Computed values

[r²SCAN] CaAg2Si2 [P4/nmm]: Drude plasma frequency = 5.32 eV, vF,rms = 7.58 ×10⁵ m/s, product of resistivity and mean free path = 13.7 ×10⁻¹⁶ Ω m², minimum plasma frequency = 4.87 eV, largest principal plasma frequency = 5.53 eV, figure of merit ρλ along the optimal transport axis = 12.6 ×10⁻¹⁶ Ω m²
[r²SCAN] YIrGa6 [P4/mmm]: ⟨q_Bader⟩(Y) = 1.67 e, ⟨q_Bader⟩(Ir) = -1.42 e, ⟨q_Bader⟩(Ga) = -0.04 e
[r²SCAN] VNi9Ga2 [P4/mmm]: ρλ along the worst axis = 29.2 ×10⁻¹⁶ Ω m², spin polarisation of the current = 4 %
[HSE06] Pd2Sn [Pnma]: calculated energy band gap = 0.00 eV; vs experiment: band gap 0 eV (C37, a metal, no gap)
[r²SCAN] Cs3HgCd2F9 [P-3m1]: Vzz(Cd) = 0.174 ×10²¹ V/m², Cd quadrupolar asymmetry parameter ηQ = 0.00
[r²SCAN] La3CrAl3Ge2 [P-62m]: total magnetic moment per atom = 0.00 Bohr magnetons per atom
[r²SCAN+rVV10] CsSrBr2Cl [P4/mmm]: enthalpy of formation = -2.40 eV per atom
[r²SCAN] Y6Pd13Ga4 [Im-3m]: unscreened Drude plasma energy = 2.88 eV, lowest bulk plasmon energy = 11.76 eV, −ε′/ε″ (633 nm) = 0.20, percentage of solar radiation absorbed by an opaque slab = 41 %, daylight transmittance of a 10 nm film = 33 %, mean ε2 over 800–2500 nm (interband only, no Drude term) = 45
[r²SCAN+U+rVV10] C4H6MnO6 [P212121]: elastic tensor component C11 = 69.8 GPa, elastic tensor component C12 = 29.3 GPa, elastic tensor component C13 = 22.7 GPa, elastic tensor component C22 = 50.2 GPa, elastic tensor component C23 = 26.5 GPa, elastic tensor component C33 = 33.5 GPa
[r²SCAN] Hf3Rh2Ga3 [P-62m]: distance between the nearest hafnium and rhodium atoms = 2.69 Å, distance between the nearest rhodium and gallium atoms = 2.78 Å
[r²SCAN] La3CoAg2 [Cmmm]: real permittivity ε′ at 633 nm = -6.9, absorptive part ε2 of the complex permittivity for 633 nm light = 20
[r²SCAN] CuGeP2 [I-42d]: imaginary part of the interband dielectric function at 3 eV = 7.6, imaginary part of the interband dielectric function at 5 eV = 10
[r²SCAN] YAg5Zn2 [Immm] (remark: metallic, and in good metals electrons carry most of the heat): bulk modulus divided by modulus of rigidity = 3.99, longitudinal elastic wave velocity (vl) = 3.71 km/s, transverse wave speed cT = 1.61 km/s, average speed of sound = 1.81 km/s, Debye temperature TD = 203 K, κph,min = 0.55 W/m·K
[r²SCAN+U] AgNiO(AsO4) [P-1]: E_above_hull = 120 meV per atom, density = 5.56 g/cc
[r²SCAN] Ni12ZnGe3 [P4/mmm]: distance between the nearest nickel and germanium atoms = 2.47 Å, NN Ni–Ni separation = 2.48 Å, distance between the nearest nickel and zinc atoms = 2.50 Å
[r²SCAN+rVV10 shifted to the HSE06 gap] K2LiLuCl6 [Fm-3m]: energy at which direct absorption first reaches 10 per micrometre = 6.84 eV, optical absorption coefficient for vertical transitions at a wavelength of 589 nm = 0.00 per μm, maximum theoretical PV efficiency for a 0.5-micrometer-thick absorber (direct absorption only) = 0.0 %
[r²SCAN+rVV10] PuO2(OH)2 [C2/m]: in-plane effective electron mass m*e,∥ = 36 mₑ, electron density-of-states effective mass = 30 mₑ, effective density of states in the conduction band at 300 K = 4.1e+21 per cm³, energy separation to the next conduction band of the same spin = 0.37 eV, mh* = 3.8 mₑ, in-plane hole effective mass = 2.6 mₑ
[r²SCAN shifted to the HSE06 gap + SOC] Na2BiAtO6 [P21/c]: refractive index at 589 nm for light polarized at 4° to a = 2.79, index of refraction at 589 nm almost perpendicular to the ab-plane = 2.97, refractive index for 589 nm light polarised parallel to the b-axis = 3.24
[r²SCAN] TiMnSi [P-62m] (remark: metallic, and in good metals electrons carry most of the heat): bulk modulus divided by modulus of rigidity = 1.40, longitudinal elastic wave velocity (vl) = 6.91 km/s, transverse wave speed cT = 4.18 km/s, average speed of sound = 4.62 km/s, Debye temperature TD = 568 K, κph,min = 1.4 W/m·K
[r²SCAN+rVV10] TlCrHfSe4 [P2/m]: average electron effective mass = 0.39 mₑ
[r²SCAN+rVV10 shifted to the HSE06 gap] C18H20CoN4O6 [P-1]: long-wavelength limit of the optical refractive index n∞ = 1.68, ε_inf = 2.83, refractive index n (λ = 589 nm) = 1.70, Δn(λ → ∞) = 0.265, birefringence at 589 nm = 0.284, Abbe value = 43
[r²SCAN] Y2RhSn2 [C2/m]: Vzz(Rh) = 6.02 ×10²¹ V/m², Rh quadrupolar asymmetry parameter ηQ = 0.60
[r²SCAN+rVV10] RbMgSbSe3 [P21/m]: enthalpy of formation = -0.99 eV per atom
[r²SCAN] LaRhAs [P63/mmc]: Vzz(As) = -4.87 ×10²¹ V/m², As quadrupolar asymmetry parameter ηQ = 0.00, modulus of the arsenic nuclear quadrupole coupling e²Qq/h = 36.6 MHz, highest zero-field quadrupole resonance frequency of the As nuclei = 18.3 MHz
[r²SCAN] Zr6FeSb2 [P-62m], 121Sb Mössbauer spectrum: chemical isomer shift of antimony with respect to InSb = 2.13 mm/s, Sb quadrupole interaction eQV_zz = -0.52 mm/s, Vzz(Sb) = 1.18 ×10²¹ V/m², Sb quadrupolar asymmetry parameter ηQ = 0.05
[r²SCAN] Sr6Rh2Ag [P-31m]: electronic DOS at the Fermi energy = 0.60 per eV per atom
[r²SCAN] CaPd6Bi [P4/mmm]: enthalpy of formation = -0.40 eV per atom
[r²SCAN] Cu3WSe4 [P-43m]: calculated band gap of the insulating spin channel = 1.54 eV
[r²SCAN] NiAuAs2 [P-3m1]: occupation n_4p per As atom = 3.5, occupied As 4p band center relative to the Fermi level = -4.11 eV
[r²SCAN+U+rVV10] Rb4FeSbCl12 [P4/mmm]: mean Bader atomic volume of rubidium = 26.9 Å³, mean Bader atomic volume of iron = 9.1 Å³, mean Bader atomic volume of antimony = 12.2 Å³, mean Bader atomic volume of chlorine = 30.1 Å³
[r²SCAN] Mg2Ir2AgZn5 [P4/mbm]: imaginary part of the interband dielectric function at 3 eV = 11, imaginary part of the interband dielectric function at 5 eV = 6.2
[r²SCAN] Sc5RuPd4 [P4/mmm]: bulk modulus B = 127 GPa